compound, space group, case, expt., functional, remark, IP [eV]
In(SeO3)(OH), P-1, "(011) surface, ending in SeO (out of SeO2) over O, O (out of SeO2) and InO, from the bulk band edges", -, r2SCAN meta-GGA, -, 7.23
(001)-oriented Ba4Sn3O10 surface, No. 64, "terminated by a half layer of O over O, from the bulk band edges", -, HSE06 hybrid DFT, -, 7.17
(1-10)-oriented BaMoF6 surface, No. 2, "terminated by F over F and F, from the bulk band edges", -, r2SCAN+U, -, 7.09
CaMn2O4, Pbcm, "(100) surface, ending in Ca over O and Mn2O3, from the bulk band edges", -, r2SCAN+U, -, 3.44
MnVF5, C2/c, "(11-2) surface, ending in 2 F over F, from the bulk band edges", -, r2SCAN+U, -, 6.32
(111)-oriented LaNiBi surface, No. 216, "terminated by La over Ni, from the bulk band edges", -, HSE06 hybrid DFT, -, 2.73
(110)-oriented CuZn2AlS4 surface, No. 121, "terminated by CuAlS2 over Zn2S2, from the bulk band edges", -, r2SCAN meta-GGA, -, 5.60
(22-1)-oriented C12H16CaK2N12O16 surface, No. 12, "terminated by HO (out of HON) over H (out of C2H2ON), CN (out of CHN), HO2, a half layer of K2C2, HON, H (out of CHN), C2HON (out of C2H2ON), N (out of HON) and CHON, from the bulk band edges", -, HSE06 hybrid DFT, -, 7.43
(100)-oriented Ag2ZnZr2F14 surface, No. 12, "terminated by AgF3 over Zr, from the bulk band edges", -, r2SCAN meta-GGA, -, 8.43
KAl2Br7, P21/c, "(001) surface, ending in Al over Br, from the bulk band edges", -, r2SCAN+rVV10, -, 7.39
(001)-oriented LaCuMgSe3 surface, No. 11, "terminated by Se over MgSe, from the bulk band edges", -, r2SCAN meta-GGA, -, 5.10
(101)-oriented Pr6N3S4Br surface, No. 62, "terminated by Pr over Pr2NS2Br, from the bulk band edges", -, r2SCAN meta-GGA, 4f levels left out, 4.83
(10-10)-oriented MgCdTe2 surface, No. 156, "terminated by MgTe over CdTe, from the bulk band edges", -, HSE06 hybrid DFT, -, 5.98
(110)-oriented antifluorite Rb2S surface, -, "terminated by Rb2S over Rb2S, from the bulk band edges", -, r2SCAN+rVV10, -, 3.61
(110)-oriented wurtz-stannite AgCd2GaS4 surface, -, "terminated by Ag over S, from the bulk band edges", -, HSE06 hybrid DFT, -, 6.52
(110)-oriented MgGa2TeO6 surface, No. 15, "terminated by O over Ga and O, from the bulk band edges", -, HSE06 hybrid DFT, -, 7.89
(001)-oriented Ba9Ge4O surface, No. 87, "terminated by Ba9Ge4O over Ba9Ge4O, from the bulk band edges", -, r2SCAN meta-GGA, -, 2.49
(13-3)-oriented Zn3Te2Se surface, No. 9, "terminated by Zn over Zn4Te4Se2, from the bulk band edges", -, r2SCAN+rVV10, -, 5.51
anatase TiO2, I41/amd, "(100) surface, ending in TiO2 over TiO2, from the bulk band edges", "TiO2 (anatase, I41/amd): ionisation energy = 7.3 eV (valence band maximum relative to vacuum)", r2SCAN meta-GGA, -, 7.52
(110)-oriented SrCaMo2O8 surface, No. 119, "terminated by 2 O over CaMo, from the bulk band edges", -, r2SCAN meta-GGA, -, 8.43
(11-20)-oriented Li8TaNb7O24 surface, No. 146, "terminated by a half layer of O over a half layer of O and 2 O, from the bulk band edges", -, r2SCAN meta-GGA, -, 8.46
(100)-oriented BaAl4Sb2O12 surface, No. 87, "terminated by 3 O over Al4Sb2O6, from the bulk band edges", -, r2SCAN meta-GGA, -, 8.01
(100)-oriented Nd3RuO7 surface, No. 38, "terminated by 2 O over NdRu, from the bulk band edges", -, r2SCAN meta-GGA, 4f levels left out, 5.50
(001)-oriented La2MoN4 surface, No. 14, "terminated by LaN over N, from the bulk band edges", -, HSE06 hybrid DFT, -, 3.92
(10-12)-oriented Fe2BP3O12 surface, No. 176, "terminated by O over a half layer of O, a half layer of O, a half layer of O, P, P, Fe and 2 O, from the bulk band edges", -, r2SCAN+U, -, 9.81
(0001)-oriented Sb2Te2S surface, No. 166, "terminated by Te over Sb, from the bulk band edges", -, r2SCAN+rVV10, -, 4.67
(11-1)-oriented Ni2P2O7 surface, No. 12, "terminated by a half layer of O over a half layer of O and P, from the bulk band edges", -, r2SCAN+U, -, 9.60
Ag2SbBS4, Pmn21, "(110) surface, ending in BS over S, from the bulk band edges", -, r2SCAN meta-GGA, -, 5.65
Ba2Sc2O5, Pbam, "(010) surface, ending in O over BaSc, from the bulk band edges", -, r2SCAN meta-GGA, -, 3.93
(100)-oriented RbVO2(SeO4)·3H2O surface, No. 4, "terminated by O (out of OSe) over H (out of OH), O (out of OH), O, Se (out of OSe) and H, from the bulk band edges", -, HSE06 hybrid DFT, -, 8.68
(001)-oriented stannite CuZn2GaS4 surface, -, "terminated by a half layer of Zn over 2 S, from the bulk band edges", -, HSE06 hybrid DFT, -, 5.65
(100)-oriented K4SrU3O12 surface, No. 229, "terminated by K4O2 over O, from the bulk band edges", -, HSE06 hybrid DFT, -, 5.07